Crystal & System & Method & Remark & Result \\
\hline
the gas-phase reaction As(OMe)3 → As(OMe)2 + OMe & - & PBE0-D3(BJ) & - & As-O distance to the leaving ligand in the reactant 1.790 Å; total Wiberg-Mayer bond order to the leaving ligand 0.78; relaxed force constant of the bond that breaks 328 N/m; Bader charge on the leaving ligand in the reactant -0.61 e; electronic dissociation energy to unrelaxed fragments 329 kJ/mol \\
pristine copper (111) substrate & C atom (bonded to H, 2 C and Co; one of 5 alike) of intact adsorbed CoCp(CO)2, adsorbate coverage of 1.14 per nm² & r2SCAN ΔSCF on r2SCAN+rVV10 geometries & its lab check passed, but had no case like this & core-level C 1s binding energy (from the Fermi level, calibrated to one measured line) 284.45 eV \\
HfO$_2$:Sn (polar orthorhombic, Pca2_1) with Sn on 3.12% of cation sites and 3.12% of O sites vacant, the vacancies uncompensated & fully relaxed, one Hf$_{31}$SnO$_{62}$ special quasirandom structure (SQS), single-domain, x_1 along the long axis and x_3 along P, with P referenced to fluorite & r2SCAN+rVV10 & not checked against measurements & elastic constant C44 93 GPa; elastic constant C55 93 GPa; elastic constant C66 124 GPa \\
symmetric tilt grain boundary in hcp Ru with tilt axis [1-210] and grain boundary plane (10-11) & - & LAK + Landauer transport & the same calculation in r2SCAN missed its lab check & specific resistance 0.287 fΩ m²; mean electron reflection probability 31.8 %; Landauer conductance per area 1.109 ×10¹⁵ S/m² \\